Simulation summary

Compound & Space group & System & Method & Remark & Result \\
\hline
ZrMnPt2 & - & (100) surface slab, about 8 Å thick, with Ti for the outermost Mn & DFT (PBEsol) & doubtful & workfunction 4.18 eV \\
monoclinic SnPtS3Se & C2/m, no. 12 & Pt_{Sn}⁰ defect (next to 4 S and 2 Se), 48-atom cell, from the pure elements & PET-OMAD-S (machine-learned potential) & - & formation energy -0.08 eV \\